Calculated properties

r2SCAN run on HfAl₂Si (#139) finished: formation energy = -0.40 eV/atom
r2SCAN+rVV10 run on TiWO₄ (#65) finished: formation energy = -2.71 eV/atom
r2SCAN+rVV10 run on Mg₂CdSb₂ (#137) finished: formation energy = -0.34 eV/atom
HSEsol run on Ca₂Al₃O₆ (#217) finished: formation energy = -3.08 eV/atom